DFT results

crystal & space group & system & theory & remark & result \\
\hline
Cs₂SrMnBr₆ & P3̄m1 & - & MGGAC & - & magnetic moment 0.50 μB per atom \\
ordered YHf₀.₇₅Zr₀.₂₅As & C2/m & - & r²SCAN & without LO-TO splitting & maximum zone-center phonon frequency (no LO-TO splitting) 230 1/cm \\
InAlSb2 & R3m & +1.6% uniaxial strain along [11-20] & HSE06 & - & ⟨ε⊥⟩ -0.403 % \\
Fe₂CrCSn & P4/mmm & +3% uniaxial strain along [001] & PBEsol & - & magnetic moment 0.54 μB per atom \\
Sr₂AgIn₃ & Cm & - & OFR2 & - & D(E) averaged from about 0.2 eV below to about 0.2 eV above EF 0.500 states/eV per atom \\
Ti3Ru & Pm-3n & - & rMS-RPBEl & - & volume per atom 15.8 A^3/atom \\
Pb₃SnSeTe₃ & P4/mmm & - & PET-OMat-S (machine-learned potential) & - & elastic modulus C44 10.56 GPa; Hill-averaged Poisson ratio 0.287; longitudinal wave speed cL in a polycrystal 2.975 km s⁻¹; polycrystalline transverse sound velocity 1.626 km s⁻¹; Debye temperature derived from elastic moduli 167.4 K \\
TiWSi₂C₄ & P3m1 & - & HISS & - & D(E) averaged from about 0.2 eV below to about 0.2 eV above EF 0.275 states/eV per atom \\